We ran r2SCAN+rVV10 on the 180° domain wall on the (10-10) plane in wurtzite Ga0.667Y0.333N (IDB* boundary (zigzag), random-alloy model with 216 sites, one configuration only) and found that its average bond length of Ga in the domain interior is 1.980 angstrom, its average bond length of Y in the domain interior is 2.254 angstrom, its Ga mean bond length (domain wall) is 1.973 angstrom and its Y mean bond length (domain wall) is 2.255 angstrom.
When the 180° domain wall on the (10-10) plane in wurtzite GaN (IDB* (zigzag) inversion domain wall, biaxial strain +2% normal to the polar axis) is calculated with r2SCAN+rVV10, the average bond length of Ga in the domain interior is 1.964 angstrom, the Ga mean bond length (domain wall) is 1.960 angstrom and the mean bond length about Ga atoms at the energy maximum along the wall-migration path is 1.976 angstrom.